Within PBEsol on r²SCAN+rVV10 geometries, rutile-phase TiO2 containing 2 Bi in place of Ti and 1 vacant O site per 16 formula units (lowest-energy config. found, stress = 0, SG Cm, ideal rutile axes, a ≤ b) (remark: not checked against measurements; the rutile cell can't hold a distortion that may lower it) is found to have a mean Bi Born charge Z* parallel to a of 4.46 e, a mean Born charge of bismuth in the b direction of 4.46 e, a mean bismuth Born dynamical charge along c of 5.69 e, a mean Ti Born charge Z* parallel to a of 6.04 e, a mean Born charge of titanium in the b direction of 6.04 e and a mean titanium Born dynamical charge along c of 7.09 e.

Within r²SCAN-D4//ωB97X-D3(BJ), the gas-phase dissociative electron attachment e⁻ + Se(tBu)Cl → Se(tBu)⁻ + Cl (remark: not checked against measurements) is found to have a thermodynamic threshold (T = 0 K) of 0.91 eV.

A C atom (in C5H7O2; bonded to 3 H and C; C-C 1.49 Å) of reacted acetylacetone (enol) (split into C5H7O2 (on Al and N) and H (on N)) on bare (10-10) face of AlN (θ = 1.08 nm⁻²) was studied in r²SCAN+rVV10 (remark: other products may be lower), where its minimum C–H bond length equals 1.09 Å, its d_max(C–H) equals 1.10 Å and its vertical distance above the highest heavy atom of the adsorbate-free surface equals 3.3 Å.

The band of the rock of CH3 bonded to Si (mixed with the antisymmetric Si-C stretch of CH3 bonded to Si; the 2nd highest in wavenumber of 3 such; 2 modes per cell) at the reacting site after the step O-H* + SiMe3(NMe2) → O-SiMe3* + HNMe2 on OH/H-terminated Si(100)-(2×1) (one of each per dimer, all OH on the same side of the dimer row) (1.2 nm² surface cell) was studied in r²SCAN+rVV10 (remark: not checked against measurements; this method's intensities are noisy on Si and Ge, and weak ones by twofold or more; the product may have lower forms), where its IR band intensity per simulation cell (electric field along the surface normal) equals 1.9 km/mol.

near-interfacial V_O defect with one H atom added, a-Al2O3 on a-In3GaZn2O8 (1.3 angstroms inside the In3GaZn2O8 (amorphous) from interface 1) was studied in HISS (remark: one site in one model; a nearby site is lower; a lower state of another sort isn't counted; a lower structure may be missing; the passivant doesn't stay bonded at the defect; includes a wider rearrangement of the stack; not checked against measurements), where its ΔE of the passivation reaction with H2 molecules as reference, EF = midgap of a-In3GaZn2O8 (ΔE < 0 exothermic) equals -2.20 eV.

Within r²SCAN+rVV10, tetragonal (P42/nmc) Hf0.5Zr0.5O2 with Sr on 3.12% of the cation sites and compensating vacancies on 1.56% of the O sites (clamped to the polar phase's (111) plane at -2% biaxial strain, in its own lowest orientation, one quasi-random Zr16Hf15SrO63 cell) (remark: this method missed its lab check; the tetragonal cell is distorted, and is tetragonal only on average) is found to have a mean strain-clamped static permittivity, electronic plus ionic of 28.3, an out-of-plane static permittivity at fixed strain, fourfold axis about 55° from the film normal of 29.5, a smallest principal component of the clamped static dielectric tensor of 23.3, an intermediate principal static dielectric constant (strain-clamped) of 29.5 and a largest principal low-frequency dielectric constant, clamped (fixed strain) of 32.2.

Within rev-vdW-DF2//r²SCAN+rVV10, the reaction MoCp2H2 → MoH(C5H5)2* + H* (MoCp2H2 = bis(cyclopentadienyl)dihydridomolybdenum) at a full inhibitor layer of acetic acid (bound by AcOH → C2H3O* + O* + ½ H2; 3.9 per nm²), less one molecule per cell, on bare Mo(110) (1.54 nm² cell) (remark: not checked against measurements; a higher saddle may lie on the way; an unconfirmed saddle; the inhibitors move aside, over an unknown barrier) is found to have a transition-state energy relative to the separated reactants of -0.38 eV, an activation barrier relative to the adsorbed state of 0.61 eV and a change in transition-state energy due to the inhibitor (inhibited − uninhibited, most favorable site on each) of 2.54 eV.

the decomposition of SiH4* into SiH3* and H* over Si-terminated C54 TiSi2(111) with N(CH3)2 preadsorbed at 3.7 × 10¹⁴ cm⁻² (supercell area of 1.36 nm²) was studied in RPBE//rev-vdW-DF2 (remark: not checked against measurements; an adsorbed state may be short-lived; it may split as it lands), where its reaction energy at infinite separation of the adsorbed species equals 0.26 eV.